Computed values

| crystal | symmetry | method | remark | E_form [eV per atom] |
|---|---|---|---|---|
| InAlGa2O6 | Cm | PBE | doubtful: it includes the strain energy of another functional's geometry | -1.98 |